Relaxed structures from a DFT study of these cases, among others:
- the reaction HF(g) → HF(surface, split or whole) on a rearranged form of fluorinated α-Al2O3(1-102), with terminal F and bridging F, after adsorbing 0.8 HF per nm²
- the removal of one surface atom as AlF3(g) on a rearranged form of fluorinated α-Al2O3(1-102), with terminal F and bridging F, after adsorbing 0.8 HF per nm²
- the reaction HF(g) → HF(surface, split or whole) on a rearranged form of fluorinated α-Al2O3(1-102), with terminal F and bridging F, after adsorbing 1.6 HF per nm²
- the removal of one surface atom as AlF3(g) on a rearranged form of fluorinated α-Al2O3(1-102), with terminal F and bridging F, after adsorbing 1.6 HF per nm²
- the removal of one surface atom as H2O(g) on a rearranged form of fluorinated α-Al2O3(1-102), with terminal F and bridging F, after adsorbing 1.6 HF per nm²
- the reaction HF(g) → HF(surface, split or whole) on a rearranged form of fluorinated α-Al2O3(1-102), with terminal F and bridging F, after adsorbing 3.3 HF per nm²
- the removal of one surface atom as AlF3(g) on a rearranged form of fluorinated α-Al2O3(1-102), with terminal F and bridging F, after adsorbing 3.3 HF per nm²
- the removal of one surface atom as H2O(g) on a rearranged form of fluorinated α-Al2O3(1-102), with terminal F and bridging F, after adsorbing 3.3 HF per nm²

They can include metastable forms and reference structures, such as a clean host or a free molecule. Learned potentials proposed many of the starting structures, and made any amorphous part.

The surface at one coverage (Al60F44H4O70), relaxed in r2SCAN+rVV10 with the first 60 atoms held:
178
Lattice="10.7983 0 0 0.6738 11.2722 0 0 0 31" pbc="T T F"
F 8.85 0.266 2
F 0.411 1.904 2.001
F 4.666 2.52 2.001
F 7.025 4.159 2.001
F 0.482 4.775 2.001
F 2.84 6.413 2.001
F 7.095 7.029 2
F 9.453 8.667 2.001
F 2.911 9.284 2.001
F 5.269 10.922 2.001
F 1.98 0.335 3.452
F 6.678 0.714 3.452
F 8.594 2.59 3.452
F 2.493 2.968 3.452
F 4.409 4.844 3.452
F 9.107 5.222 3.452
F 11.023 7.099 3.452
F 4.922 7.477 3.452
F 6.838 9.353 3.452
F 0.738 9.731 3.452
Al 8.525 0.551 3.565
Al 0.829 1.789 3.566
Al 4.34 2.805 3.566
Al 7.442 4.043 3.565
Al 10.954 5.06 3.566
Al 3.258 6.297 3.566
Al 6.769 7.314 3.565
Al 9.871 8.552 3.565
Al 2.585 9.569 3.565
Al 5.686 10.806 3.566
O 10.213 0.896 4.395
O 4.372 1.134 4.395
O 6.029 3.15 4.395
O 10.986 3.389 4.395
O 1.844 5.405 4.395
O 6.802 5.643 4.395
O 8.458 7.659 4.395
O 2.617 7.898 4.395
O 4.273 9.914 4.395
O 9.231 10.152 4.395
Al 2.865 0.33 5.176
Al 6.187 1.45 5.176
Al 9.479 2.585 5.176
Al 2.002 3.704 5.176
Al 5.295 4.839 5.176
Al 8.616 5.959 5.176
Al 1.11 7.094 5.176
Al 4.431 8.213 5.176
Al 7.724 9.348 5.176
Al 11.045 10.468 5.176
O 8.004 1.367 5.489
O 1.796 1.802 5.488
O 3.819 3.622 5.489
O 8.411 4.057 5.489
O 10.433 5.876 5.489
O 4.226 6.311 5.488
O 6.248 8.13 5.489
O 10.84 8.565 5.488
O 2.063 10.385 5.489
O 6.655 10.82 5.489
O 7.914 6.233 6.845
O 1.726 6.655 6.848
O 8.339 8.92 6.845
O 10.35 10.752 6.844
O 5.487 1.726 6.856
O 10.095 2.152 6.854
O 1.31 3.98 6.858
O 5.904 4.409 6.851
O 3.738 8.495 6.852
O 4.159 11.178 6.861
Al 8.587 0.925 7.189
Al 1.111 2.041 7.189
Al 4.401 3.188 7.19
Al 7.725 4.307 7.195
Al 11.012 5.447 7.191
Al 3.536 6.576 7.192
Al 6.834 7.695 7.204
Al 10.15 8.811 7.196
Al 2.648 9.943 7.191
Al 5.98 11.053 7.194
O 7.101 0.092 7.92
O 1.238 0.35 7.913
O 2.914 2.355 7.938
O 7.842 2.595 7.926
O 9.527 4.58 7.868
O 3.663 4.864 7.923
O 5.335 6.86 7.924
O 10.277 7.104 7.895
O 1.163 9.1 7.87
O 6.077 9.355 7.884
Al 3.058 0.621 8.632
Al 6.337 1.756 8.619
Al 9.639 2.908 8.623
Al 2.154 4.055 8.608
Al 5.485 5.165 8.621
Al 8.778 6.282 8.614
Al 1.264 7.42 8.638
Al 7.915 9.621 8.637
Al 11.202 10.756 8.609
Al 4.612 8.547 8.65
O 4.869 0.539 9.015
O 9.463 0.978 8.98
O 0.662 2.804 8.991
O 5.26 3.224 8.973
O 7.276 5.029 8.975
O 1.082 5.487 8.998
O 3.087 7.318 8.965
O 7.699 7.718 8.976
O 9.722 9.557 8.976
O 3.509 9.999 9.014
O 9.394 5.75 10.215
O 0.993 10.337 10.242
O 2.371 0.933 10.345
O 6.929 1.358 10.348
O 0.618 7.682 10.333
O 7.186 9.844 10.253
O 8.992 3.125 10.379
O 2.749 3.618 10.367
O 4.742 5.399 10.351
O 5.157 8.088 10.367
Al 8.746 1.194 10.617
Al 1.318 2.397 10.61
Al 4.578 3.507 10.614
Al 3.674 6.902 10.616
Al 7.927 4.812 10.713
Al 11.093 5.854 10.668
Al 2.686 10.254 10.677
Al 6.256 11.259 10.664
Al 7.176 8.044 10.793
Al 10.368 9.251 10.768
O 6.371 3.826 11.435
O 2.257 6.086 11.436
O 7.07 6.306 11.384
O 8.911 8.297 11.403
O 4.718 10.601 11.442
O 9.548 10.861 11.401
O 10.617 1.612 11.48
O 4.674 1.904 11.49
O 0.552 4.064 11.464
O 2.977 8.582 11.477
H 10.846 0.845 12.036
H 9.189 7.572 11.975
H 8.794 10.62 11.955
Al 3.276 0.892 12.066
Al 6.421 2.103 12.098
Al 9.846 3.232 12.06
Al 2.262 4.433 12.118
Al 5.703 5.471 12.074
Al 4.733 8.883 12.059
Al 1.505 7.66 12.27
F 6.295 0.319 12.427
F 8.269 1.989 12.412
F 2.197 2.38 12.421
F 4.062 4.305 12.449
F 8.718 4.517 12.444
F 10.846 6.469 12.397
F 6.433 8.657 12.429
F 11.214 9.044 12.417
F 2.492 11.07 12.383
F 4.596 6.86 12.461
F 3.739 0.707 13.788
F 6.153 2.661 13.773
F 10.262 3.066 13.791
F 1.901 4.618 13.802
F 6.171 5.164 13.772
F 2.089 7.478 13.819
F 4.347 9.309 13.761
H 0.904 5.017 14.432
Al 6.816 3.917 14.898
F 10.794 5.211 14.941
Al 4.156 10.623 14.913
F 8.182 2.763 15.12
F 8.277 5.015 15.159
Al 9.64 3.857 15.293
F 2.604 10.738 15.403
F 5.443 10.591 15.913
F 5.854 3.954 16.21
F 10.268 3.312 16.694

The surface at one coverage (Al60F44H4O70), relaxed in r2SCAN+rVV10 with the first 60 atoms held:
178
Lattice="10.7983 0 0 0.6738 11.2722 0 0 0 31" pbc="T T F"
F 8.85 0.266 2
F 0.411 1.904 2.001
F 4.666 2.52 2.001
F 7.025 4.159 2.001
F 0.482 4.775 2.001
F 2.84 6.413 2.001
F 7.095 7.029 2
F 9.453 8.667 2.001
F 2.911 9.284 2.001
F 5.269 10.922 2.001
F 1.98 0.335 3.452
F 6.678 0.714 3.452
F 8.594 2.59 3.452
F 2.493 2.968 3.452
F 4.409 4.844 3.452
F 9.107 5.222 3.452
F 11.023 7.099 3.452
F 4.922 7.477 3.452
F 6.838 9.353 3.452
F 0.738 9.731 3.452
Al 8.525 0.551 3.565
Al 0.829 1.789 3.566
Al 4.34 2.805 3.566
Al 7.442 4.043 3.565
Al 10.954 5.06 3.566
Al 3.258 6.297 3.566
Al 6.769 7.314 3.565
Al 9.871 8.552 3.565
Al 2.585 9.569 3.565
Al 5.686 10.806 3.566
O 10.213 0.896 4.395
O 4.372 1.134 4.395
O 6.029 3.15 4.395
O 10.986 3.389 4.395
O 1.844 5.405 4.395
O 6.802 5.643 4.395
O 8.458 7.659 4.395
O 2.617 7.898 4.395
O 4.273 9.914 4.395
O 9.231 10.152 4.395
Al 2.865 0.33 5.176
Al 6.187 1.45 5.176
Al 9.479 2.585 5.176
Al 2.002 3.704 5.176
Al 5.295 4.839 5.176
Al 8.616 5.959 5.176
Al 1.11 7.094 5.176
Al 4.431 8.213 5.176
Al 7.724 9.348 5.176
Al 11.045 10.468 5.176
O 8.004 1.367 5.489
O 1.796 1.802 5.488
O 3.819 3.622 5.489
O 8.411 4.057 5.489
O 10.433 5.876 5.489
O 4.226 6.311 5.488
O 6.248 8.13 5.489
O 10.84 8.565 5.488
O 2.063 10.385 5.489
O 6.655 10.82 5.489
O 5.488 1.722 6.848
O 1.299 3.977 6.848
O 5.919 4.411 6.844
O 10.088 2.16 6.859
O 7.93 6.236 6.852
O 1.729 6.674 6.85
O 3.726 8.488 6.857
O 8.336 8.915 6.85
O 10.341 10.751 6.858
O 4.153 11.167 6.853
Al 8.58 0.948 7.198
Al 1.104 2.052 7.194
Al 4.399 3.175 7.196
Al 7.731 4.304 7.194
Al 11.026 5.434 7.188
Al 3.547 6.546 7.189
Al 6.831 7.689 7.188
Al 10.149 8.817 7.192
Al 2.64 9.952 7.197
Al 5.97 11.067 7.197
O 7.096 0.082 7.88
O 1.211 0.335 7.872
O 2.908 2.341 7.9
O 7.849 2.611 7.917
O 9.538 4.61 7.926
O 3.647 4.84 7.867
O 5.344 6.856 7.907
O 10.284 7.118 7.927
O 1.151 9.116 7.93
O 6.083 9.357 7.922
Al 3.047 0.636 8.614
Al 6.342 1.776 8.62
Al 2.184 3.999 8.638
Al 5.462 5.119 8.597
Al 8.789 6.268 8.63
Al 1.317 7.407 8.612
Al 4.571 8.523 8.631
Al 7.872 9.672 8.626
Al 11.193 10.827 8.619
Al 9.66 2.909 8.668
O 4.847 0.526 8.995
O 9.441 1.003 9.023
O 0.678 2.794 9.004
O 5.266 3.216 8.975
O 7.285 5.069 8.981
O 1.108 5.484 8.96
O 3.114 7.282 9.009
O 7.703 7.738 8.969
O 9.691 9.573 8.98
O 3.509 9.973 9.003
O 2.291 0.842 10.218
O 6.948 1.277 10.241
O 4.777 5.351 10.224
O 2.773 3.591 10.338
O 9.419 5.89 10.341
O 0.64 7.668 10.349
O 5.181 8.1 10.348
O 0.946 10.371 10.347
O 8.95 3.231 10.38
O 7.187 9.908 10.356
Al 0.411 5.737 10.601
Al 6.984 7.928 10.619
Al 10.336 9.123 10.599
Al 5.496 0.282 10.719
Al 8.648 1.335 10.701
Al 1.389 2.28 10.674
Al 7.752 4.726 10.712
Al 3.808 6.723 10.667
Al 2.812 10.373 10.681
Al 4.678 3.599 10.767
F 4.671 1.831 11.297
O 6.418 3.751 11.426
O 0.512 4.123 11.414
O 7.282 6.375 11.444
O 8.866 8.388 11.43
O 2.948 8.668 11.449
O 10.607 1.594 11.462
O 2.223 6.051 11.451
O 4.68 10.562 11.548
O 9.56 10.89 11.496
H 6.706 2.996 11.951
Al 8.075 9.978 12.017
Al 9.883 3.21 12.104
Al 2.269 4.282 12.11
Al 8.909 6.678 12.121
Al 1.58 7.685 12.09
Al 4.675 8.746 12.105
Al 11.285 11.181 12.09
H 4.494 11.147 12.33
F 6.296 0.036 12.396
F 2.049 2.478 12.378
F 3.99 4.148 12.425
F 10.725 6.536 12.392
F 4.48 6.993 12.388
F 6.492 8.717 12.407
F 11.18 9.12 12.37
F 2.204 10.944 12.388
F 8.456 2.103 12.461
F 8.843 4.732 12.478
F 8.43 9.686 13.716
F 10.522 3.271 13.77
F 1.631 4.547 13.784
F 8.831 7.223 13.826
F 1.888 7.558 13.752
F 4.371 9.139 13.829
F 3.583 0.436 13.945
H 0.713 3.922 13.882
F 10.935 11.266 13.852
H 0.7 8.086 14.695
Al 3.853 10.415 14.919
Al 9.025 8.658 15.043
F 2.153 10.136 14.965
O 10.823 8.667 15.113
Al 11.159 10.432 15.439
F 9.405 10.313 15.809
F 7.969 8.054 16.134
F 4.539 10.25 16.382
F 0.15 0.164 16.653

The surface at one coverage (Al60F46H6O70), relaxed in r2SCAN+rVV10 with the first 60 atoms held:
182
Lattice="10.7983 0 0 0.6738 11.2722 0 0 0 31" pbc="T T F"
F 8.85 0.266 2
F 0.411 1.904 2.001
F 4.666 2.52 2.001
F 7.025 4.159 2.001
F 0.482 4.775 2.001
F 2.84 6.413 2.001
F 7.095 7.029 2
F 9.453 8.667 2.001
F 2.911 9.284 2.001
F 5.269 10.922 2.001
F 1.98 0.335 3.452
F 6.678 0.714 3.452
F 8.594 2.59 3.452
F 2.493 2.968 3.452
F 4.409 4.844 3.452
F 9.107 5.222 3.452
F 11.023 7.099 3.452
F 4.922 7.477 3.452
F 6.838 9.353 3.452
F 0.738 9.731 3.452
Al 8.525 0.551 3.565
Al 0.829 1.789 3.566
Al 4.34 2.805 3.566
Al 7.442 4.043 3.565
Al 10.954 5.06 3.566
Al 3.258 6.297 3.566
Al 6.769 7.314 3.565
Al 9.871 8.552 3.565
Al 2.585 9.569 3.565
Al 5.686 10.806 3.566
O 10.213 0.896 4.395
O 4.372 1.134 4.395
O 6.029 3.15 4.395
O 10.986 3.389 4.395
O 1.844 5.405 4.395
O 6.802 5.643 4.395
O 8.458 7.659 4.395
O 2.617 7.898 4.395
O 4.273 9.914 4.395
O 9.231 10.152 4.395
Al 2.865 0.33 5.176
Al 6.187 1.45 5.176
Al 9.479 2.585 5.176
Al 2.002 3.704 5.176
Al 5.295 4.839 5.176
Al 8.616 5.959 5.176
Al 1.11 7.094 5.176
Al 4.431 8.213 5.176
Al 7.724 9.348 5.176
Al 11.045 10.468 5.176
O 8.004 1.367 5.489
O 1.796 1.802 5.488
O 3.819 3.622 5.489
O 8.411 4.057 5.489
O 10.433 5.876 5.489
O 4.226 6.311 5.488
O 6.248 8.13 5.489
O 10.84 8.565 5.488
O 2.063 10.385 5.489
O 6.655 10.82 5.489
O 5.487 1.725 6.845
O 5.915 4.412 6.844
O 8.339 8.915 6.85
O 10.09 2.161 6.859
O 1.299 3.98 6.851
O 7.931 6.237 6.851
O 1.726 6.673 6.854
O 3.725 8.485 6.857
O 10.345 10.748 6.857
O 4.152 11.167 6.851
Al 8.581 0.943 7.196
Al 1.107 2.054 7.194
Al 4.397 3.177 7.196
Al 7.727 4.306 7.192
Al 11.027 5.437 7.189
Al 3.544 6.547 7.19
Al 6.832 7.688 7.189
Al 10.151 8.817 7.192
Al 2.643 9.951 7.196
Al 5.97 11.063 7.197
O 7.096 0.078 7.872
O 1.214 0.337 7.876
O 2.907 2.343 7.904
O 7.849 2.611 7.911
O 9.54 4.614 7.925
O 3.642 4.84 7.869
O 5.342 6.854 7.908
O 10.287 7.119 7.934
O 1.153 9.117 7.934
O 6.084 9.353 7.922
Al 3.05 0.636 8.613
Al 6.338 1.775 8.61
Al 2.181 4.003 8.644
Al 5.456 5.12 8.601
Al 8.791 6.267 8.635
Al 1.314 7.409 8.622
Al 4.572 8.519 8.632
Al 7.877 9.671 8.626
Al 11.2 10.821 8.62
Al 9.66 2.909 8.655
O 4.849 0.521 8.981
O 9.44 0.995 9.009
O 0.677 2.804 9.005
O 5.261 3.217 8.971
O 7.284 5.066 8.972
O 1.107 5.488 8.978
O 3.11 7.283 9.014
O 7.708 7.736 8.966
O 9.697 9.576 8.984
O 3.51 9.972 8.995
O 2.298 0.842 10.224
O 6.948 1.266 10.222
O 4.76 5.347 10.227
O 5.18 8.092 10.346
O 8.949 3.233 10.359
O 2.753 3.587 10.358
O 9.426 5.885 10.353
O 0.628 7.681 10.367
O 7.208 9.902 10.355
O 0.959 10.371 10.358
Al 0.411 5.737 10.621
Al 6.984 7.929 10.615
Al 10.323 9.14 10.614
Al 5.505 0.26 10.704
Al 8.643 1.313 10.675
Al 1.395 2.282 10.668
Al 7.744 4.718 10.698
Al 3.807 6.733 10.68
Al 2.842 10.368 10.679
Al 4.677 3.59 10.766
F 4.677 1.821 11.273
O 10.612 1.596 11.394
O 6.42 3.738 11.413
O 7.275 6.359 11.409
O 8.872 8.381 11.443
O 2.941 8.662 11.448
O 0.504 4.142 11.479
O 2.211 6.069 11.475
O 4.696 10.547 11.488
O 9.575 10.873 11.509
H 6.712 2.965 11.908
Al 9.862 3.189 12.06
Al 2.268 4.295 12.14
Al 8.89 6.663 12.12
Al 1.547 7.707 12.08
Al 4.682 8.758 12.111
Al 8.086 9.961 12.056
Al 11.307 11.196 12.072
H 4.552 11.13 12.307
F 6.311 0.029 12.391
F 8.422 2.063 12.393
F 2.007 2.484 12.435
F 4.001 4.117 12.411
F 10.719 6.586 12.435
F 4.477 7.006 12.4
F 6.503 8.721 12.387
F 11.2 9.161 12.428
F 2.235 10.929 12.413
F 8.857 4.689 12.487
F 3.736 0.47 13.679
F 10.429 0.411 13.774
F 10.395 2.916 13.752
F 1.882 4.704 13.825
F 8.609 7.109 13.784
F 1.927 7.628 13.788
F 4.308 9.281 13.755
F 8.432 9.641 13.766
H 2.114 8.587 14.478
H 1.654 3.887 14.621
Al 3.635 10.668 14.757
Al 0.312 1.713 14.895
F 6.446 7.739 14.934
Al 7.965 8.407 15.022
F 2.257 9.512 15.028
F 1.714 0.643 15.143
F 1.424 3.062 15.331
F 9.262 8.218 16.031
O 7.209 9.849 16.051
H 6.249 10.046 16.124
F 4.613 10.51 16.106
F 10.085 1.56 16.165
H 7.721 10.46 16.587

The surface at one coverage (Al60F46H6O70), relaxed in r2SCAN+rVV10 with the first 60 atoms held:
182
Lattice="10.7983 0 0 0.6738 11.2722 0 0 0 31" pbc="T T F"
F 8.85 0.266 2
F 0.411 1.904 2.001
F 4.666 2.52 2.001
F 7.025 4.159 2.001
F 0.482 4.775 2.001
F 2.84 6.413 2.001
F 7.095 7.029 2
F 9.453 8.667 2.001
F 2.911 9.284 2.001
F 5.269 10.922 2.001
F 1.98 0.335 3.452
F 6.678 0.714 3.452
F 8.594 2.59 3.452
F 2.493 2.968 3.452
F 4.409 4.844 3.452
F 9.107 5.222 3.452
F 11.023 7.099 3.452
F 4.922 7.477 3.452
F 6.838 9.353 3.452
F 0.738 9.731 3.452
Al 8.525 0.551 3.565
Al 0.829 1.789 3.566
Al 4.34 2.805 3.566
Al 7.442 4.043 3.565
Al 10.954 5.06 3.566
Al 3.258 6.297 3.566
Al 6.769 7.314 3.565
Al 9.871 8.552 3.565
Al 2.585 9.569 3.565
Al 5.686 10.806 3.566
O 10.213 0.896 4.395
O 4.372 1.134 4.395
O 6.029 3.15 4.395
O 10.986 3.389 4.395
O 1.844 5.405 4.395
O 6.802 5.643 4.395
O 8.458 7.659 4.395
O 2.617 7.898 4.395
O 4.273 9.914 4.395
O 9.231 10.152 4.395
Al 2.865 0.33 5.176
Al 6.187 1.45 5.176
Al 9.479 2.585 5.176
Al 2.002 3.704 5.176
Al 5.295 4.839 5.176
Al 8.616 5.959 5.176
Al 1.11 7.094 5.176
Al 4.431 8.213 5.176
Al 7.724 9.348 5.176
Al 11.045 10.468 5.176
O 8.004 1.367 5.489
O 1.796 1.802 5.488
O 3.819 3.622 5.489
O 8.411 4.057 5.489
O 10.433 5.876 5.489
O 4.226 6.311 5.488
O 6.248 8.13 5.489
O 10.84 8.565 5.488
O 2.063 10.385 5.489
O 6.655 10.82 5.489
O 5.487 1.724 6.848
O 5.915 4.41 6.844
O 8.338 8.916 6.848
O 10.09 2.161 6.859
O 1.299 3.976 6.85
O 7.929 6.237 6.85
O 1.73 6.673 6.852
O 3.725 8.486 6.86
O 10.345 10.753 6.857
O 4.152 11.165 6.855
Al 8.582 0.947 7.196
Al 1.106 2.052 7.194
Al 4.397 3.176 7.196
Al 7.728 4.305 7.192
Al 11.027 5.434 7.188
Al 3.548 6.547 7.191
Al 6.827 7.688 7.188
Al 10.152 8.818 7.192
Al 2.641 9.951 7.198
Al 5.968 11.066 7.197
O 7.096 0.083 7.876
O 1.214 0.336 7.873
O 2.908 2.341 7.904
O 7.85 2.612 7.914
O 9.54 4.611 7.926
O 3.645 4.84 7.869
O 5.341 6.855 7.911
O 10.287 7.117 7.928
O 1.153 9.115 7.928
O 6.079 9.356 7.92
Al 3.044 0.632 8.619
Al 6.343 1.778 8.615
Al 2.184 3.996 8.642
Al 5.455 5.12 8.602
Al 8.788 6.269 8.627
Al 1.321 7.407 8.613
Al 4.566 8.525 8.642
Al 7.878 9.67 8.614
Al 11.199 10.828 8.62
Al 9.661 2.909 8.663
O 4.847 0.528 8.992
O 9.444 1.003 9.018
O 0.677 2.794 9.01
O 5.263 3.217 8.978
O 7.284 5.062 8.971
O 1.113 5.482 8.963
O 3.11 7.285 9.022
O 7.7 7.737 8.961
O 9.698 9.573 8.971
O 3.504 9.973 9.013
O 2.296 0.842 10.225
O 6.952 1.283 10.237
O 4.766 5.354 10.231
O 2.766 3.592 10.349
O 9.428 5.89 10.338
O 7.191 9.914 10.33
O 0.956 10.373 10.342
O 8.949 3.228 10.375
O 0.646 7.663 10.354
O 5.16 8.104 10.359
Al 0.416 5.735 10.598
Al 6.954 7.925 10.601
Al 10.35 9.135 10.591
Al 5.504 0.276 10.703
Al 8.657 1.326 10.695
Al 1.383 2.272 10.681
Al 7.741 4.71 10.698
Al 3.821 6.745 10.691
Al 2.807 10.372 10.703
Al 4.669 3.6 10.768
F 4.671 1.825 11.304
O 6.41 3.743 11.426
O 0.507 4.13 11.426
O 7.269 6.361 11.391
O 8.892 8.385 11.411
O 10.601 1.593 11.476
O 2.216 6.062 11.484
O 2.948 8.671 11.521
O 4.681 10.557 11.532
O 9.566 10.884 11.474
H 6.708 2.96 11.902
Al 8.082 9.967 11.979
Al 9.873 3.211 12.102
Al 2.262 4.282 12.12
Al 8.89 6.674 12.069
Al 1.556 7.691 12.093
Al 11.274 11.181 12.146
Al 4.679 8.76 12.22
F 6.562 8.684 12.34
F 11.221 9.131 12.346
H 4.48 11.133 12.292
F 6.294 0.024 12.377
F 2.048 2.476 12.39
F 3.984 4.143 12.434
F 10.698 6.573 12.431
F 4.493 6.983 12.414
F 2.204 10.987 12.407
F 8.446 2.102 12.457
F 8.829 4.728 12.463
F 8.43 9.701 13.675
F 10.507 3.289 13.776
F 1.626 4.547 13.792
F 8.568 7.151 13.768
F 1.882 7.485 13.813
H 0.685 3.92 13.887
F 4.703 9.219 13.863
F 10.791 11.225 13.864
F 10.545 8.516 14.587
H 6.176 8.888 14.83
F 1.781 9.822 14.85
Al 8.777 8.539 14.992
O 6.925 8.599 15.407
Al 1.536 8.124 15.494
Al 11.054 10.515 15.57
F 9.316 10.079 15.859
F 0.501 6.679 16.063
H 6.555 8.045 16.104
H 10.307 6.936 16.235
F 2.969 7.697 16.193
F 9.087 7.405 16.294
F 10.668 0.64 16.379
F 0.68 9.155 16.737

The surface at one coverage (Al60F48H8O70), relaxed in r2SCAN+rVV10 with the first 60 atoms held:
186
Lattice="10.7983 0 0 0.6738 11.2722 0 0 0 31" pbc="T T F"
F 8.85 0.266 2
F 0.411 1.904 2.001
F 4.666 2.52 2.001
F 7.025 4.159 2.001
F 0.482 4.775 2.001
F 2.84 6.413 2.001
F 7.095 7.029 2
F 9.453 8.667 2.001
F 2.911 9.284 2.001
F 5.269 10.922 2.001
F 1.98 0.335 3.452
F 6.678 0.714 3.452
F 8.594 2.59 3.452
F 2.493 2.968 3.452
F 4.409 4.844 3.452
F 9.107 5.222 3.452
F 11.023 7.099 3.452
F 4.922 7.477 3.452
F 6.838 9.353 3.452
F 0.738 9.731 3.452
Al 8.525 0.551 3.565
Al 0.829 1.789 3.566
Al 4.34 2.805 3.566
Al 7.442 4.043 3.565
Al 10.954 5.06 3.566
Al 3.258 6.297 3.566
Al 6.769 7.314 3.565
Al 9.871 8.552 3.565
Al 2.585 9.569 3.565
Al 5.686 10.806 3.566
O 10.213 0.896 4.395
O 4.372 1.134 4.395
O 6.029 3.15 4.395
O 10.986 3.389 4.395
O 1.844 5.405 4.395
O 6.802 5.643 4.395
O 8.458 7.659 4.395
O 2.617 7.898 4.395
O 4.273 9.914 4.395
O 9.231 10.152 4.395
Al 2.865 0.33 5.176
Al 6.187 1.45 5.176
Al 9.479 2.585 5.176
Al 2.002 3.704 5.176
Al 5.295 4.839 5.176
Al 8.616 5.959 5.176
Al 1.11 7.094 5.176
Al 4.431 8.213 5.176
Al 7.724 9.348 5.176
Al 11.045 10.468 5.176
O 8.004 1.367 5.489
O 1.796 1.802 5.488
O 3.819 3.622 5.489
O 8.411 4.057 5.489
O 10.433 5.876 5.489
O 4.226 6.311 5.488
O 6.248 8.13 5.489
O 10.84 8.565 5.488
O 2.063 10.385 5.489
O 6.655 10.82 5.489
O 5.487 1.724 6.845
O 5.914 4.412 6.843
O 10.09 2.16 6.859
O 1.299 3.98 6.851
O 7.93 6.237 6.85
O 1.725 6.674 6.854
O 3.726 8.486 6.856
O 8.34 8.915 6.85
O 10.345 10.748 6.858
O 4.153 11.168 6.85
Al 8.581 0.942 7.196
Al 1.107 2.054 7.194
Al 4.397 3.177 7.195
Al 7.726 4.305 7.192
Al 11.027 5.438 7.189
Al 3.543 6.548 7.19
Al 6.831 7.688 7.188
Al 10.152 8.818 7.192
Al 2.643 9.952 7.197
Al 5.97 11.063 7.197
O 7.097 0.077 7.873
O 1.214 0.338 7.876
O 2.907 2.344 7.905
O 7.849 2.61 7.912
O 9.539 4.613 7.924
O 3.641 4.84 7.869
O 5.342 6.854 7.907
O 10.287 7.12 7.934
O 1.153 9.117 7.935
O 6.085 9.353 7.923
Al 3.05 0.636 8.613
Al 6.338 1.773 8.612
Al 2.179 4.003 8.644
Al 5.453 5.121 8.601
Al 8.79 6.267 8.631
Al 1.315 7.41 8.625
Al 4.572 8.52 8.633
Al 7.88 9.669 8.625
Al 11.201 10.822 8.622
Al 9.661 2.908 8.654
O 4.851 0.521 8.981
O 9.441 0.995 9.012
O 0.677 2.804 9.006
O 5.261 3.216 8.972
O 7.282 5.065 8.968
O 1.105 5.488 8.976
O 3.11 7.284 9.01
O 7.708 7.736 8.965
O 9.699 9.577 8.988
O 3.511 9.974 8.993
O 2.301 0.845 10.224
O 6.949 1.263 10.225
O 4.757 5.348 10.226
O 9.423 5.883 10.348
O 5.178 8.091 10.346
O 8.947 3.232 10.358
O 2.751 3.583 10.361
O 0.63 7.68 10.373
O 7.209 9.899 10.355
O 0.963 10.373 10.357
Al 0.415 5.746 10.623
Al 6.974 7.93 10.609
Al 10.335 9.138 10.617
Al 5.502 0.258 10.706
Al 8.645 1.311 10.677
Al 1.396 2.281 10.668
Al 7.738 4.715 10.692
Al 3.805 6.739 10.678
Al 2.851 10.369 10.683
Al 4.676 3.59 10.765
F 4.679 1.821 11.271
O 10.616 1.598 11.399
O 6.419 3.737 11.414
O 7.27 6.36 11.402
O 8.875 8.384 11.444
O 2.945 8.657 11.442
O 0.504 4.145 11.477
O 2.21 6.066 11.459
O 4.702 10.539 11.483
O 9.581 10.88 11.52
H 6.711 2.96 11.903
Al 8.092 9.963 12.043
Al 9.861 3.194 12.05
Al 2.271 4.307 12.129
Al 8.888 6.66 12.093
Al 1.566 7.71 12.109
Al 4.669 8.758 12.13
Al 11.323 11.193 12.075
H 4.574 11.119 12.317
F 6.321 0.024 12.392
F 8.428 2.068 12.398
F 4.001 4.115 12.411
F 10.689 6.569 12.431
F 4.478 7.003 12.401
F 6.502 8.719 12.4
F 11.195 9.174 12.427
F 2.251 10.932 12.401
F 1.999 2.496 12.457
F 8.85 4.688 12.485
F 3.854 0.449 13.645
F 10.494 0.434 13.787
F 10.404 2.936 13.752
F 1.893 4.751 13.813
F 8.579 7.113 13.77
F 1.87 7.564 13.772
F 4.299 9.285 13.769
F 8.432 9.627 13.77
H 1.657 3.985 14.628
Al 0.438 1.766 14.827
Al 3.784 10.7 14.818
F 1.896 0.821 15.013
F 6.395 7.698 14.964
Al 7.895 8.391 14.965
H 1.2 7.712 15.102
F 1.388 3.187 15.375
F 2.603 9.74 15.561
F 7.244 9.858 15.941
O 0.87 7.998 16.011
F 9.149 8.081 16.044
H 10.667 8.091 16.039
H 6.26 10.186 15.952
F 5.063 10.67 15.981
H 1.299 8.883 16.137
F 10.271 1.506 16.166
H 10.047 0.021 16.615
F 10.673 10.355 16.736
